Simulation summary

- NbTa₂C₃ (I4/mmm, tetragonal): PET-OMAD-S (machine-learned potential) modulus of rigidity (Hill average) 152.2 GPa, E_VRH 390.4 GPa, c11 488.1 GPa, c12 271.3 GPa, c13 139.7 GPa, c33 609.4 GPa